First-principles data

Compound & Space group & System & Method & Remark & Binding energy of interstitial hydrogen to the vacancy excluding ZPE (positive for attraction) [eV] & H–vacancy binding energy (relative to interstitial H, positive for attraction, with r2SCAN ZPE correction) [eV] \\
\hline
WSi2 & I4/mmm, No. 139 & H bound to the Si vacancy, H adjacent to 1 W and 4 Si & RPBE on rescaled r2SCAN geometries & not checked against measurements & 1.59 & 1.65 \\